First-principles data

According to MGGAC, HfZr2O (C2) (under an applied pressure of 9 GPa) has a calculated electronic band gap of 0.00 eV. According to GAM, Hf3PdO (Cmcm) has a calculated electronic band gap of 0.00 eV. According to DD-RSH-CAM, SnS2O8 (C2/m) has a calculated electronic band gap of 7.45 eV. At the HSE06 level, FeAgO4 (I-4) (remark: doubtful) shows a calculated electronic band gap of 0.64 eV. At the r2SCAN level, Ta2Cr3 (I4/mmm) shows a calculated electronic band gap of 0.00 eV. According to HSE06, Ni2CoAl3 (P4/mmm) has a calculated electronic band gap of 0.00 eV. At the DD-RSH-CAM level, C7H3ClN2O2 (P-1) (uniaxial strain ε = -0.8% along [010]) shows a calculated electronic band gap of 5.78 eV. According to HISS, In7GaP5Sb3 (R3m) has a calculated electronic band gap of 0.22 eV.